First-principles data

[AM05] tetragonal Nb2Mo2AgCu3 (P4mm, No. 99): DOS near E_F (about ±0.2 eV) = 0.801 states/eV per atom
[r²SCAN] monoclinic Hf3Te4 (C2/m, No. 12), under 4.5 GPa pressure: DOS near E_F (about ±0.2 eV) = 0.411 states/eV per atom
[mTASK] tetragonal NbFeIr2 (P4/mmm, No. 123): DOS near E_F (about ±0.2 eV) = 0.556 states/eV per atom, ⟨v_F⟩ = 4.794 10⁵ m/s, spin polarization near E_F = -40.59 %, maximum atom-resolved spin moment = 2.920 μB
[AM05] trigonal RuCoPt2Al6 (P3m1, No. 156): DOS near E_F (about ±0.2 eV) = 0.572 states/eV per atom
[PBEsol+SOC] Ti5Ta (P-62m), -1.2% uniaxial strain along [0001]: DOS near E_F (about ±0.2 eV) = 1.481 states/eV per atom, elastic strain energy = 1.202 meV/atom, tension-positive uniaxial stress = -1.840 GPa
[GGA-PBEsol] rhombohedral La4CuAg2In (R-3m, No. 166): DOS near E_F (about ±0.2 eV) = 1.010 states/eV per atom
[GGA-PBEsol] cubic Ni7Zn (Fm-3m, No. 225): DOS near E_F (about ±0.2 eV) = 1.256 states/eV per atom, spin polarization near E_F = -64.03 %, arithmetic mean of the Voigt and Reuss shear moduli = 96.00 GPa, Young's modulus E in the Hill approximation = 250.7 GPa, elastic stiffness c11 = 288.6 GPa, elastic stiffness c12 = 178.5 GPa
[GGA-PBEsol] tetragonal HfFeNi6 (P4/mmm, No. 123), +2% strain along the [001] axis, no transverse cell relaxation: DOS near E_F (about ±0.2 eV) = 0.585 states/eV per atom, spin polarization near E_F = -38.43 %, maximum atom-resolved spin moment = 3.057 μB, elastic strain energy = 3.667 meV/atom, tension-positive uniaxial stress = 5.558 GPa
[AM05] cubic Ta4CoRh (F-43m, No. 216) (remark: not the ground state; doubtful): DOS near E_F (about ±0.2 eV) = 0.616 states/eV per atom
[r2SCAN+D3(BJ)] hexagonal YPd2Al (P6_3/mmc, No. 194), (0001) plane strained biaxially by +2%: DOS near E_F (about ±0.2 eV) = 0.539 states/eV per atom, average in-plane stress (σ_xx + σ_yy)/2 (tensile > 0) = 3.859 GPa
[r²SCAN] rhombohedral BaTaP2 (R-3m, No. 166): DOS near E_F (about ±0.2 eV) = 0.548 states/eV per atom, ⟨v_F⟩ = 4.360 10⁵ m/s, arithmetic mean of the Voigt and Reuss shear moduli = 54.64 GPa, Young's modulus E in the Hill approximation = 136.4 GPa, elastic stiffness c11 = 149.0 GPa, elastic stiffness c12 = 43.56 GPa
[AM05] trigonal Fe3Co2Pt (P-3m1, No. 164): DOS near E_F (about ±0.2 eV) = 1.171 states/eV per atom, spin polarization near E_F = -73.41 %, maximum atom-resolved spin moment = 2.875 μB
[GGA-PBEsol] tetragonal CaCoSb2 (P4/nmm, No. 129), under 6 GPa pressure: DOS near E_F (about ±0.2 eV) = 0.542 states/eV per atom, spin polarization near E_F = 11.38 %, maximum atom-resolved spin moment = 0.530 μB, local orbital moment on the most magnetic species = 0.037 μB
[LDA] VCd3 (Pm-3m) (remark: not the ground state; doubtful: the cells may be in different spin or electronic states, so their differences needn't come from the stated change): DOS near E_F (about ±0.2 eV) = 1.188 states/eV per atom, ⟨v_F⟩ = 2.195 10⁵ m/s, spin polarization near E_F = 8.14 %, maximum atom-resolved spin moment = 1.423 μB
[HSE] tetragonal TaPd (P4/nmm, No. 129), (001) plane strained biaxially by +1.5%: DOS near E_F (about ±0.2 eV) = 0.337 states/eV per atom, ⟨v_F⟩ = 7.023 10⁵ m/s
[PBEsol+D3(BJ)] Mg2Y6N (Fm-3m), -1.6% biaxial strain in the (001) plane: DOS near E_F (about ±0.2 eV) = 1.157 states/eV per atom, elastic strain energy = 4.330 meV/atom, average in-plane stress (σ_xx + σ_yy)/2 (tensile > 0) = -1.725 GPa
[rMS-RPBEl] rhombohedral VB2 (R-3m, No. 166), cell parameters taken from CrB2: DOS near E_F (about ±0.2 eV) = 0.163 states/eV per atom
[r²SCAN] Mo3Au (Pm-3n): DOS near E_F (about ±0.2 eV) = 0.663 states/eV per atom
[HLE17] orthorhombic Nb4Au (Fmmm, No. 69), +2.4% axial strain in the [001] direction: DOS near E_F (about ±0.2 eV) = 0.935 states/eV per atom
[r²SCAN] monoclinic PtCoSn (C2/m, No. 12): DOS near E_F (about ±0.2 eV) = 0.453 states/eV per atom, spin polarization near E_F = -8.05 %, maximum atom-resolved spin moment = 1.653 μB
[r2SCAN+D4] monoclinic Ag7Zn3 (C2/m, No. 12), -3% biaxial strain in (001), no Poisson relaxation: DOS near E_F (about ±0.2 eV) = 0.224 states/eV per atom, elastic strain energy = 24.21 meV/atom, average in-plane stress (σ_xx + σ_yy)/2 (tensile > 0) = -8.860 GPa
[vdW-DF-cx+SOC] tetragonal MnZn (P4/mmm, No. 123): DOS near E_F (about ±0.2 eV) = 0.732 states/eV per atom, maximum atom-resolved spin moment = 2.781 μB, max. abs. orbital moment on a single atom = 0.011 μB; vs observed: Mn0.50Zn0.50 (alloy, β1, CsCl type, Pm-3m): ordered moment = 3.4 μB (for Mn, canted, total Mn moment, neutron diffraction)
[HSE] IrRu3 (Pm-3m): DOS near E_F (about ±0.2 eV) = 0.638 states/eV per atom, ⟨v_F⟩ = 9.075 10⁵ m/s
[WC] cubic Ir7Co (Fm-3m, No. 225): DOS near E_F (about ±0.2 eV) = 1.199 states/eV per atom, maximum atom-resolved spin moment = 0.000 μB